Simulation summary

Lu8O8H7F (R3m) by PBEsol -> polycrystalline P-wave velocity 4.795 km s⁻¹, transverse sound velocity vt of the polycrystalline aggregate 2.598 km s⁻¹, Debye temperature (elastic) 381.1 K
O2Sn (Pnma), (001) surface plane, slab thickness = 5.6 Å by r2SCAN+D3(BJ) -> conduction band minimum below the vacuum level 6.21 eV; vs expt.: O2Sn (P42/mnm): electron affinity 4.8 eV